Computed values

Compound & Space group & Case & Theory & Ionisation energy [eV] \\
\hline
Hf3TiS6Se2 & Cm & two-dimensional (2D) nanosheet, 1L & HSE06+D3 & 6.46 \\
NaAcTe2 & - & (11-20) surface slab, film thickness ~9 Å, {110}-oriented with respect to the parent cubic axes, Bi in place of the outermost Ac & HSE06 & 5.51 \\
UO2Br & Cmcm & sheet, 2 layers & HSE06+D3(BJ) & 7.76 \\
ordered SnS0.2Te0.8 & R-3m & (11-20) face, 8.8 Å thick film & TASK & 4.48 \\
ordered CdSe0.5Te0.5 & Pmn21 & (100) face, 4.5 Å thick film & r2SCAN & 5.82 \\
TaAlN2 & P3m1 & (11-20) surface, 4.7 Å film & HSE06 & 3.41 \\
In3P2As & Pmn21 & (100) face, 8.4 Å thick film & r²SCAN+D4+SOC & 5.35 \\
Rb2CaCl2I2 & I4/mmm & (100) face, 5.3 Å thick film & r2SCAN & 6.03 \\